DFT results

| Compound | Symmetry | Case | Theory | Result |
|---|---|---|---|---|
| InSbS3 | P3m1 | - | rVV10 | CBM effective mass 0.24 m0 |
| Mg₂SnCdSe₄ | C2/m | -0.75% (010) biaxial strain | PBEsol | E_strained − E_unstrained 0.970 meV per atom; direction-averaged in-plane stress σ_ip (positive for tension) -0.868 GPa |
| Mg₂CdS₂Te | Cmc2₁ | - | PBEsol | CBM effective mass 0.19 m0 |
| ordered Sn₀.₅Ge₀.₅Se₀.₂₅S₀.₂₅Te₀.₅ | Pm | under an applied pressure of 2 GPa | PBEsol | volume 24.6 Å3/atom |